First-principles data

Crystal	Symmetry	Method	Remark	Result
NbLi8O6	P-1	r2SCAN	without LO-TO splitting	ω_max(Γ) 686 cm⁻¹
BaSr2MoN4	Pmn21	r2SCAN	-	Kurtz–Perry effective second-harmonic generation coefficient d_KP 8.89 pm/V; largest second-harmonic generation d coefficient for all-parallel polarisations 14.0 pm/V; Miller's delta 0.137 pm/V